Calculated properties

CrB(111)/Ca$_{2}$SnO$_{4}$(101) interface / r2SCAN+rVV10 (remark: this method failed a lab check: work of separation) / interfacial work of separation: 1.42 J/m²